First-principles data

Calculations on the strontium vacancy in Sr2ZnS3 (Pnma) (site 4c at 0.24 0.25 0.96, in the growth that favours it most) with r2SCAN with HSE06 band edges (remark: further charges may be stable) yield a formation energy with the Fermi level at midgap of 0.56 eV.
Calculations on an oxygen self-interstitial in Mg2ZnO3 (Cmc2_1) (in the growth that favours it most) with r2SCAN with HSE06 band edges yield a formation energy with the Fermi level at midgap of 2.53 eV.
Calculations on interstitial hydrogen in ordered ZnTe0.5Se0.5 (R3m) (in the growth that favours it most) with r2SCAN+rVV10 with HSE06 band edges yield a formation energy with the Fermi level at midgap of 2.20 eV.
Calculations on F on Br's site in Ta3SBr7 (Cm) (site 4b at 0.18 0.25 0.27, in the growth that favours it most) with r2SCAN+rVV10 with HSE06 band edges yield a formation energy with the Fermi level at midgap of 0.54 eV.
With r2SCAN with HSE06 band edges, we obtain for Y on Ba's site in cubic BaF2 (Fm-3m) (in the growth that favours it most) a formation energy with the Fermi level at midgap of -2.69 eV.
Calculations on carbon incorporated on the nitrogen sublattice in Al3O3N (R-3m) (in the growth that favours it most) with r2SCAN with HSE06 band edges yield a formation energy with the Fermi level at midgap of 2.40 eV.
Calculations on barium incorporated on the potassium sublattice in palmierite (K2Pb(SO4)2) (in the growth that favours it most) with r2SCAN with HSE06 band edges (remark: further charges may be stable) yield a formation energy with the Fermi level at midgap of 0.44 eV.
With r2SCAN+rVV10 with HSE06 band edges, we obtain for Sn on Te's site in alpha-GeTe (R3m) (in the growth that favours it most) a formation energy with the Fermi level at midgap of 1.18 eV.
Calculations on the calcium vacancy in Ca8AsP3I4 (R-3m) (site 6c at 0 0 0.27, in the growth that favours it most) with r2SCAN+rVV10 with HSE06 band edges yield a formation energy with the Fermi level at midgap of 2.24 eV.
With r2SCAN+rVV10 with HSE06 band edges, we obtain for Ni on Au's site in Au2O(SeO3)2 (Pba2) (in equilibrium with the phases into which the crystal would decompose) a formation energy with the Fermi level at midgap of 1.46 eV.
With r2SCAN with HSE06 band edges, we obtain for O vacancy in AgCuGa2O4 (P-6m2) (site 2g at 0 0 0.18, in the growth that favours it most) (remark: further charges may be stable) a formation energy with the Fermi level at midgap of 2.79 eV.
Calculations on Mg on Al's site in Al2CS (P-4m2) (in the growth that favours it most) with r2SCAN with HSE06 band edges yield a formation energy with the Fermi level at midgap of 2.56 eV.